Simulation summary

When parkerite-type Ni$_3$Bi$_2$Se$_2$ is calculated with r²SCAN+rVV10, the volumetric mass density is 9.34 g/cm^3, the energy relative to competing phases is -13 meV/atom, the atomisation energy per atom is 3.85 eV/atom and the total DOS at the Fermi energy is 0.31 per eV per atom. Experiment gives it a density of 9.21 g/cm³ (Bi2Ni3S2 type (parkerite), single crystal, X-ray density, X-ray diffraction).
We ran r²SCAN on TiVC$_2$ (titanium vanadium carbide) [C2/m, no. 12] (non-spin-polarized) and found that its average volume per atom is 9.5 Å³/atom.
We ran r²SCAN on NbBe16Sn7Ge8As32 [P-4] and found that its formation energy is -0.22 eV/atom.
When Mg$_3$BeCr$_8$F$_{48}$ (magnesium beryllium chromium fluoride) [P$\bar{1}$, no. 2] is calculated with r²SCAN+U+rVV10, the incompressibility is 27 GPa.
When a (101) slab of Zr$_5$Si$_4$ (zirconium silicide) [P4$_1$2$_1$2, no. 92] is calculated with r²SCAN, the work function φ is 4.37 eV.
We ran r²SCAN on the Ag$_2$CdGeTe$_3$Se(001) surface [Cm, no. 8] and found that its surface energy is 0.23 J/m2.
We ran HSE on PrCrTeO₆ [P3̄1c, #163] (remark: 4f levels left out) and found that its calculated smallest direct band-gap energy E$_g$,dir is 4.54 eV and its calculated E$_{gap}$ with SO coupling is 4.41 eV.
When the Zr$_3$CAs(011) surface [Cmcm, no. 63] is calculated with r²SCAN, the work function φ is 3.53 eV.
When the (001) surface of tetragonal ZrOS [P4/nmm] is calculated with band alignment (HSE06, as a correction to r²SCAN+rVV10), the HER driving force of conduction-band electrons at pH 7 from HSE06 is -1.53 eV, the depth of the valence band edge below the water oxidation level at pH 7 with the HSE06 hybrid functional is 1.77 eV and the HSE06 limiting driving force for water splitting at pH 7 on the most stable surface is -1.53 eV.
We ran r²SCAN+rVV10 on a (110) slab of CdIn$_2$SnAs$_4$ (cadmium indium tin arsenide) [I$\bar{4}$2m, no. 121] and found that its surface energy is 0.69 J/m2.
We ran the study of adsorption in HSE06+D4 (starting from r²SCAN+rVV10's structures) on the (110) surface of AuSn5Se4 [I4/m] (slab: large) and found that its E$_{ads}$ of CO (HSE06+D4) is -0.16 eV.
When Sr2Pt10H [Cmm2] is calculated with r²SCAN, the incompressibility is 170 GPa.
We ran r²SCAN on TbZrO$_3$Cl [C2/m, no. 12] and found that its average volume per atom is 16.6 Å³/atom.
When a (211) slab of Ca$_6$Ga$_7$O$_{16}$ (calcium gallium oxide) [I$\bar{4}$3d, no. 220] is calculated with r²SCAN, the surface energy is 0.88 J/m2.
When Ag$_2$HgGeTe$_4$ [I$\bar{4}$, no. 82] is calculated with HSE06+D3, the calculated smallest direct band-gap energy E$_g$,dir is 0.69 eV, the volumetric mass density is 6.77 g/cm^3 and the energy relative to competing phases is 27 meV/atom.
We ran HSE on Cu$_8$CrSn$_3$Se$_4$S$_8$ [Cm, no. 8] and found that its calculated band gap is 0.00 eV.
When In9SnTe6 [I4/m] is calculated with r²SCAN+rVV10, the G is 17 GPa and the Young modulus is 42 GPa.
When Co$_{21}$Al$_2$B$_6$ (cobalt aluminum boride) [Fm$\bar{3}$m, no. 225] is calculated with r²SCAN, the volumetric mass density is 8.04 g/cm^3, the energy relative to competing phases is 32 meV/atom, the atomisation energy per atom is 5.11 eV/atom and the total DOS at the Fermi energy is 0.84 per eV per atom.
When Gd$_4$C$_2$Cl$_5$ [Immm, no. 71] is calculated with HSE, the calculated band gap is 0.00 eV.
We ran HSE on perovskite YGaO3 [Pnma] and found that its calculated band gap is 5.75 eV.
We ran r²SCAN on LiBa$_3$Ru$_2$O$_9$ (lithium barium ruthenium oxide) [Cmcm, no. 63] and found that its calculated smallest direct band-gap energy E$_g$,dir is 0.17 eV.
We ran r²SCAN+rVV10 on Ge$_3$Sb$_4$O$_{12}$ [I$\bar{4}$3d, no. 220] and found that its volumetric mass density is 5.23 g/cm^3, its energy relative to competing phases is 29 meV/atom and its atomisation energy per atom is 4.66 eV/atom.
We ran r²SCANh on PbGa$_{24}$Si$_7$C$_8$N$_{24}$ [Cm, no. 8] and found that its average volume per atom is 11.2 Å³/atom.
When HoCoC (holmium cobalt carbide) [P4$_2$/mmc, no. 131] is calculated with r²SCAN (remark: 4f levels left out), the calculated band gap is 0.00 eV.